Computed values

formula, symmetry, method, remark, m_e* [m0]
Al4PAsSb2, R3m, DFT-r2SCAN, doubtful, 0.36
orthorhombic GaSc₅N₆, Pmmm, DFT-r2SCAN, doubtful, 0.28
glaserite-type K₁.₅Na₀.₅MoO₄, P3̄m1, DFT-r2SCAN, doubtful, 4.99
triclinic TlRbSiSe₃, P1, DFT-PBEsol, -, 0.62
tetragonal CsIF, I4/mmm, r2SCAN+rVV10, -, 1.01
Na2CaPbBr6, R3, DFT-r2SCAN, -, 1.22
RbCd2BO3Cl2, R32, DFT-HSE06, -, 0.52
GeSi9, R3m, OFR2, -, 0.27
cubic MgPo, F4̄3m, DFT-HSE06, -, 0.11
orthorhombic Li₂RbF₃, Immm, r2SCAN-L, -, 0.59
trigonal MgPb₂I₆, P3̄1m, rev-vdW-DF2, -, 0.39
rhombohedral Ba₃P₂Se₈, R3̄m, DFT-r2SCAN, -, 0.26
tetragonal ordered Sr₀.₈Ba₀.₂S, I4/mmm, mBEEF, -, 0.48
orthorhombic Sc₂Se₂Te, Immm, DFT-r2SCAN, -, 0.59
SrZrGe2O7, C2, MS2, -, 0.47
Ti2Pt2SnSi, R3m, DFT-PBEsol, -, 0.62
Mg2MnHgTe4, P3m1, TASK, not the ground state, 0.18
monoclinic Pb₂KCsO₃, C2, vdW-DF3-opt2, -, 0.51
tetragonal ordered GaAs₀.₅P₀.₂₅Sb₀.₂₅, I4̄, DFT-PBEsol, -, 0.03
orthorhombic Y₂OS₂, Cmc2₁, r2SCAN+D3(BJ), -, 0.61
rhombohedral CaSrNBr, R3̄m, AM05, -, 0.56
orthorhombic ordered Ba₀.₅Sr₀.₅ZrO₃, Imm2, MS2, -, 0.64
orthorhombic ordered BeSe₀.₅S₀.₅, Imma, PBEsol+D3(BJ), doubtful, 0.52
monoclinic AcSr₂NaSe₄, P2/m, DFT-PBEsol, -, 0.43
YAgS2, P-421m, SCAN+rVV10, -, 0.46
monoclinic ordered Zr₀.₅Ti₀.₅Se₁.₅S₁.₅, Pm, optB88-vdW, -, 0.50
trigonal PtRbO₆Br, P312, DFT-r2SCAN, -, 1.96
rhombohedral SrBaSbCl, R3m, DFT-r2SCAN, -, 0.44
Pb2HgS2Se, P-3m1, DFT-PBEsol, -, 0.22
Al6PAs5, C222, DFT-PBEsol, -, 0.30
cubic IrZrSb, F4̄3m, DFT-r2SCAN, -, 0.41
tetragonal Bi₂Ca₃Sr₂O₂, P4̄m2, DFT-r2SCAN, -, 0.21